{"compound": "hexagonal GeSb4Te7", "space_group": "P-3m1", "system": "+1.2% biaxial strain in the (0001) plane", "method": "rVV10", "ε⊥ (normal to the (0001) plane) [%]": -1.284}
{"compound": "kyanite (Al2SiO5)", "space_group": "P-1", "system": "uniaxial ε_[001] = +3%, ε⊥ = 0", "method": "SevenNet-0+D3(BJ) (machine-learned potential)", "strain energy [meV/atom]": 8.059, "axial stress under uniaxial loading (tensile positive) [GPa]": 9.105}
{"compound": "SnSe", "system": "two-dimensional (2D) nanosheet, under an in-plane biaxial strain of -0.75%", "method": "DFT (PBE)", "ionization potential [eV]": 4.16}
{"compound": "NaBiS2", "space_group": "P4/mmm", "system": "external pressure of 3 GPa", "method": "DFT (r2SCAN)", "lattice constant a [Å]": 3.997, "c [Å]": 5.460, "mass density [g/cm³]": 5.636, "average distance from each atom to its closest neighbor [Å]": 2.730, "shortest Na nearest-neighbour distance [Å]": 2.730, "longest Na bond length in the first coordination shell [Å]": 2.826}
{"compound": "CoPdNi2", "space_group": "C2/m", "method": "DFT (PBEsol)", "V/N [Å³/atom]": 11.6}
{"compound": "ordered GaP0.5As0.5", "space_group": "R-3m", "system": "in the Al2PAs lattice", "method": "DFT (LDA)", "density of states within about 0.2 eV of the Fermi energy [states/eV per atom]": 0.454, "average vF [10⁵ m/s]": 8.477}
{"compound": "AgPt3", "space_group": "Pm-3m", "system": "on the lattice of AgAl3", "method": "r2SCAN+rVV10", "computed band gap Eg [eV]": 0.00}
{"compound": "SrPbTi2O6", "space_group": "Pmm2", "method": "DFT (PBEsol)", "V/N [Å³/atom]": 12.1}
{"compound": "Nb5N6", "space_group": "P63/mcm", "system": "(10-10) in-plane biaxial strain of -2.4%, no out-of-plane cell relaxation", "method": "DFT (PBE)", "density of states within about 0.4 eV of the Fermi energy [states/eV per atom]": 0.279, "mean in-plane stress (negative in compression) [GPa]": -17.55}
{"compound": "Ba2TiPbO6", "space_group": "Amm2", "system": "+3% biaxial strain in the (001) plane", "method": "HSEsol", "computed band gap Eg [eV]": 1.23}
{"compound": "diamond (C)", "method": "DFT (PBE)", "bulk modulus B0 [GPa]": 434, "observed": "bulk modulus 441.8 GPa (diamond, single crystal, 300.7 K, adiabatic)"}
{"compound": "InCu7O4", "space_group": "P2/m", "method": "DFT (PBEsol)", "V/N [Å³/atom]": 13.8}
{"compound": "Ir2PtNiSi4", "space_group": "Pm", "method": "SevenNet-0 (machine-learned potential)", "bulk modulus B0 [GPa]": 161}
{"compound": "La2SSe2", "space_group": "P-6m2", "system": "-1.2% (10-10) biaxial strain", "method": "DFT (r2SCAN)", "computed band gap Eg [eV]": 1.53}
{"compound": "PtNi3", "space_group": "C2/m", "system": "uniaxial strain ε = +2% along [010]", "method": "DFT (PBE)", "lattice constant a [Å]": 8.556, "b-axis lattice constant [Å]": 2.701, "c [Å]": 8.742, "mass density [g/cm³]": 12.51, "average distance from each atom to its closest neighbor [Å]": 2.483, "shortest Ni nearest-neighbour distance [Å]": 2.436}
{"compound": "WS2", "system": "sheet, -2% biaxial strain in its plane", "method": "DFT (PBE)", "average distance from each atom to its closest neighbor [Å]": 2.418, "height difference Δz between the highest and lowest atoms [Å]": 3.525, "shortest W nearest-neighbour distance [Å]": 2.398, "longest W bond length in the first coordination shell [Å]": 2.741}